## hexagonal RbCoCl3 (space group P63/mmc)
r2SCAN+U+rVV10 results
mean Bader charge (Rb): 0.89 e
mean Bader charge (Co): 1.25 e
mean Bader charge (Cl): -0.71 e

## monoclinic Na2NpTi2S6 (space group C2/m)
r2SCAN results
band centre from the Fermi level (filled shells, S 3p): -3.49 eV

## hexagonal Sc2ZnAl3 (space group P63/mmc)
r2SCAN results
field gradient Vzz (Sc): -0.63 ×10²¹ V/m²
field gradient's asymmetry (Sc): 0.00
quadrupole coupling size (Sc): 3.33 MHz
highest NQR line (Sc): 0.713 MHz
field gradient Vzz (Zn): 1.91 ×10²¹ V/m²
field gradient's asymmetry (Zn): 0.00

## hexagonal Ti6FeSb2 (space group P-62m)
r2SCAN results
states at the Fermi level per eV per atom of its element (Ti 3d): 1.01
states at the Fermi level per eV per atom of its element (Fe 3d): 0.86
states at the Fermi level per eV per atom of its element (Sb 5s): 0.003
states at the Fermi level per eV per atom of its element (Sb 5p): 0.056

## tetragonal KMnAs (space group P4/nmm)
HSE06 results
computed band gap: 1.87 eV

## orthorhombic BaSr2TiO5 (space group Immm)
r2SCAN results
gap slope with pressure: 7.4 meV/GPa
computed gap slope with log volume: -0.86 eV
computed least direct gap slope with log volume: -0.86 eV
hydrostatic bulk modulus: 116 GPa

## monoclinic NiPt (space group P2)
HSE06 results
computed band gap: 0.00 eV
experimental value: Pt0.5Ni0.5 (alloy, disordered fcc, Fm-3m): band gap 0 eV (a metal, no gap)

## Sr2Rh5Ge4 (space group Fmmm)
r2SCAN results
elastic constant (C44): 47.6 GPa
elastic constant (C55): 75.7 GPa
elastic constant (C66): 46.7 GPa

## cubic PtGeS (space group P213)
r2SCAN results
shear modulus: 87.2 GPa
Young's modulus: 218 GPa
Poisson ratio: 0.25
density: 9.69 g/cm³
hydrostatic bulk modulus: 147 GPa
universal anisotropy index: 0.26

## Sm2Co15Ga2 (space group R-3m)
r2SCAN results
states at the Fermi level per eV per atom of its element (Sm 5d): 0.35
states at the Fermi level per eV per atom of its element (Co 3d): 0.65
states at the Fermi level per eV per atom of its element (Ga 4s): 0.041
states at the Fermi level per eV per atom of its element (Ga 4p): 0.27

## triclinic BaPuO4(OH)·H2O (space group P-1)
r2SCAN+U results
computed least direct gap: 2.37 eV
computed band gap with spin-orbit coupling: 1.86 eV

## tetragonal LaOsGe3 (space group I4mm)
r2SCAN results
plasma frequency: 3.76 eV
rms Fermi velocity: 5.29 ×10⁵ m/s
resistivity times mean free path: 19.7 ×10⁻¹⁶ Ω m²
lowest plasma frequency: 3.25 eV
highest plasma frequency: 4.61 eV
resistivity times mean free path along best axis: 13.4 ×10⁻¹⁶ Ω m²

## Ag4Zn2Al5 (space group C2/m)
r2SCAN results
interband ε2 (3 eV): 16
interband ε2 (5 eV): 2.7

## orthorhombic ScMgB4 (space group Immm)
r2SCAN results
nearest neighbours (B–B): 1.78 Å
nearest neighbours (Mg–B): 2.48 Å
nearest neighbours (Sc–B): 2.50 Å

## trigonal NiGa2Se4 (space group P-3m1)
r2SCAN+rVV10 results
electron density of states mass: 0.17 m_e
effective density of conduction states at 300 K: 1.8e+18 per cm³
distance to the next conduction band of its spin: 0.17 eV
hole mass: 3.7 m_e
hole density of states mass: 7.2 m_e
effective density of valence states at 300 K: 4.8e+20 per cm³

## trigonal RbCaBiBr6 (space group P312)
r2SCAN+rVV10 results
bulk over shear modulus: 3.00
longitudinal sound speed: 2.26 km/s
transverse sound speed: 1.09 km/s
mean sound speed: 1.22 km/s
Debye temperature: 108 K
minimum lattice thermal conductivity: 0.22 W/(m K)

## orthorhombic Sr2IrB10 (space group Pbam)
r2SCAN results
colour CIELAB (L*): 66
colour CIELAB (a*): -2
colour CIELAB (b*): 5
colour CIELAB (C*): 6

## Pd5Al6 (space group Immm)
r2SCAN results
plasma frequency: 5.51 eV
rms Fermi velocity: 7.50 ×10⁵ m/s
resistivity times mean free path: 12.9 ×10⁻¹⁶ Ω m²
lowest plasma frequency: 4.79 eV
highest plasma frequency: 5.97 eV
resistivity times mean free path along best axis: 11.1 ×10⁻¹⁶ Ω m²

## monoclinic Ca3RhSn3 (space group C2/m)
r2SCAN results
field gradient Vzz (Rh): -4.38 ×10²¹ V/m²
field gradient's asymmetry (Rh): 0.95

## monoclinic YMg3Pt (space group P21/m)
r2SCAN results
volume: 22.2 Å³ per atom

## CuAu2Zn (space group I4/mmm)
r2SCAN results
states at the Fermi level: 0.26 per eV per atom

## tetragonal AcTh2GeN5 (space group I4/mcm)
r2SCAN results
energy of formation: -1.44 eV per atom

## triclinic BaV13O18 (space group P1)
r2SCAN+U results
net moment: 0.09 μB per atom

## Rb3AuH6 (space group I4/mmm)
r2SCAN shifted to the HSE06 gap results
refractive index at long wavelengths: 1.74
electronic permittivity: 3.02
refractive index at 589 nm: 1.80
birefringence at long wavelengths: 0.032
birefringence at 589 nm: 0.007
onset of direct absorption at 1 per μm: 3.78 eV